Computed values

crystal & space group & theory & remark & result & experiment \\
\hline
VMoF7 & Imma & r2SCAN+U & - & largest atomic moment 1.55 μB; magnetisation 0.33 T; lead of parallel spins over the best other order 1 meV per magnetic atom & - \\
pyrochlore Mn2Sc2O7 & - & r2SCAN meta-GGA & - & largest atomic moment 2.54 μB; magnetisation 0.64 T; lead of parallel spins over the best other order 1 meV per magnetic atom & - \\
YMnC2 & Cmcm & r2SCAN meta-GGA & - & largest atomic moment 1.95 μB; magnetisation 0.45 T; size of the spin polarisation at Fermi level 30 %; lead of parallel spins over the best other order 20 meV per magnetic atom & - \\
Cu3Te4Cl4 & Fddd & optB86b-vdW & the magnetic order is undecided & largest atomic moment 0.24 μB; magnetisation 0.04 T & - \\
Ni2V2O7 (nickel(II) pyrovanadate) & C2/c & r2SCAN+U & - & largest atomic moment 1.67 μB; magnetisation 0.00 T; lead of parallel spins over the best other order -4 meV per magnetic atom & - \\
ErMn7O12 & Im-3 & r2SCAN+U & 4f moments left out & largest atomic moment 3.52 μB; magnetisation 1.60 T; size of the spin polarisation at Fermi level 100 %; lead of parallel spins over the best other order 24 meV per magnetic atom & - \\
WFe3P2 & P21/m & r2SCAN meta-GGA & - & largest atomic moment 2.79 μB; magnetisation 0.00 T; size of the spin polarisation at Fermi level 0.00 %; lead of parallel spins over the best other order -14.3 meV per magnetic atom & - \\
NiFe2O4 (diiron nickel tetraoxide) & Imma & r2SCAN+U & - & largest atomic moment 3.93 μB; magnetisation 0.00 T; lead of parallel spins over the best other order -191 meV per magnetic atom & NiFe2O4 (inverse spinel, Fd-3m): ordered moment = 4.73 μB (for Fe, octahedral B site, neutron diffraction); NiFe2O4 (spinel, Fd-3m): saturation magnetisation = 0.339 T (290 K) \\
YCo2Cu & R-3m & GGA-PBEsol & - & largest atomic moment 1.17 μB; magnetisation 0.41 T; size of the spin polarisation at Fermi level 32 %; lead of parallel spins over the best other order 10 meV per magnetic atom & - \\
Li4Ti5Sb2Te5 & R-3m & r2SCAN meta-GGA & - & largest atomic moment 1.38 μB; magnetisation 0.00 T; size of the spin polarisation at Fermi level 0.00 %; lead of parallel spins over the best other order -29 meV per magnetic atom & - \\
χ-WCo3 & - & r2SCAN meta-GGA & - & largest atomic moment 1.13 μB; magnetisation 0.00 T; size of the spin polarisation at Fermi level 0.00 %; lead of parallel spins over the best other order -24 meV per magnetic atom & - \\
1T-manganese ditelluride & - & HSE06+D3 & - & largest atomic moment 3.98 μB; magnetisation 0.51 T; lead of parallel spins over the best other order 87 meV per magnetic atom & MnTe2 (cubic, Pa-3): ordered moment = 5 μB (for Mn, 4.2 K) \\
Mn3Zn2Ge5 & Cmcm & r2SCAN meta-GGA & - & largest atomic moment 3.62 μB; magnetisation 0.00 T; size of the spin polarisation at Fermi level 7 %; lead of parallel spins over the best other order -76 meV per magnetic atom & - \\
Cr6Ga2GeCN2 & Cmcm & r2SCAN meta-GGA & - & largest atomic moment 2.37 μB; magnetisation 0.00 T; size of the spin polarisation at Fermi level 0.00 %; lead of parallel spins over the best other order -136 meV per magnetic atom & - \\
MoRu40Si39 & I4/m & r2SCAN meta-GGA & the magnetic order is undecided & largest atomic moment 1.30 μB; magnetisation 0.02 T; size of the spin polarisation at Fermi level 13 %; lead of parallel spins over the best other order 0.0 meV per magnetic atom & - \\
Cu2Cr3TeS4 & P6/mmm & r2SCAN meta-GGA & - & largest atomic moment 2.96 μB; magnetisation 0.00 T; size of the spin polarisation at Fermi level 0.00 %; lead of parallel spins over the best other order -40 meV per magnetic atom & - \\
Bi4Co3IO14 & Cm & r2SCAN+U & - & largest atomic moment 2.00 μB; magnetisation 0.08 T; lead of parallel spins over the best other order -16 meV per magnetic atom & - \\
Zr3MnC & P4/nmm & r2SCAN meta-GGA & - & largest atomic moment 3.02 μB; magnetisation 0.00 T; size of the spin polarisation at Fermi level 0.00 %; lead of parallel spins over the best other order -250 meV per magnetic atom & - \\
Y2Cr3Sn5 & P4/mmm & r2SCAN meta-GGA & the magnetic order is undecided & largest atomic moment 3.75 μB; magnetisation 0.25 T; size of the spin polarisation at Fermi level 13 %; lead of parallel spins over the best other order -408 meV per magnetic atom & - \\
MnFe2CoB4 & Pm & r2SCAN meta-GGA & - & largest atomic moment 2.39 μB; magnetisation 0.00 T; size of the spin polarisation at Fermi level 0.00 %; lead of parallel spins over the best other order -11 meV per magnetic atom & - \\
MoS3 (molybdenum(VI) sulfide) & P-1 & r2SCAN+rVV10 & the magnetic order is undecided & largest atomic moment 0.57 μB; magnetisation 0.00 T; size of the spin polarisation at Fermi level 0.00 %; lead of parallel spins over the best other order -2 meV per magnetic atom & - \\
KTiO2 & R-3m & r2SCAN meta-GGA & the magnetic order is undecided & largest atomic moment 0.67 μB; magnetisation 0.00 T; size of the spin polarisation at Fermi level 0.00 %; lead of parallel spins over the best other order -4 meV per magnetic atom & - \\
Cu3VO6 & P-1 & r2SCAN meta-GGA & - & largest atomic moment 0.67 μB; magnetisation 0.00 T; lead of parallel spins over the best other order -4 meV per magnetic atom & - \\
NiSnSb2S6 & P21 & r2SCAN+rVV10 & - & largest atomic moment 1.38 μB; magnetisation 0.00 T; lead of parallel spins over the best other order -21 meV per magnetic atom & - \\
hexagonal YFO & P63cm & HSE06 hybrid DFT & - & largest atomic moment 3.90 μB; magnetisation 0.00 T; lead of parallel spins over the best other order -123 meV per magnetic atom & YFeO3 (orthoferrite, Pnma): saturation magnetisation = 0.0105 T (single crystal) \\
MgCrC & Pbcm & r2SCAN meta-GGA & - & largest atomic moment 1.28 μB; magnetisation 0.00 T; size of the spin polarisation at Fermi level 0.00 %; lead of parallel spins over the best other order -6 meV per magnetic atom & - \\
MnCo2Ga3Ge2 & R-3m & r2SCAN meta-GGA & the magnetic order is undecided & largest atomic moment 3.22 μB; magnetisation 0.00 T; size of the spin polarisation at Fermi level 0.00 %; lead of parallel spins over the best other order -2 meV per magnetic atom & - \\
CuCd4O5 & I4/m & r2SCANh & the magnetic order is undecided & largest atomic moment 0.72 μB; magnetisation 0.00 T; lead of parallel spins over the best other order -1 meV per magnetic atom & - \\
Cu3GaO6 & P21/c & r2SCAN meta-GGA & - & largest atomic moment 0.89 μB; magnetisation 0.00 T & - \\
Co2TiS4 & P-3m1 & r2SCAN meta-GGA & - & largest atomic moment 1.83 μB; magnetisation 0.00 T; size of the spin polarisation at Fermi level 0.00 %; lead of parallel spins over the best other order -132 meV per magnetic atom & - \\
V3Mn3C4 & C2/m & r2SCAN meta-GGA & - & largest atomic moment 2.83 μB; magnetisation 0.00 T; size of the spin polarisation at Fermi level 0.00 %; lead of parallel spins over the best other order -22 meV per magnetic atom & - \\
MnAlSi2 & Cmcm & r2SCAN meta-GGA & the magnetic order is undecided & largest atomic moment 2.31 μB; magnetisation 0.42 T; size of the spin polarisation at Fermi level 9 %; lead of parallel spins over the best other order 0.0 meV per magnetic atom & - \\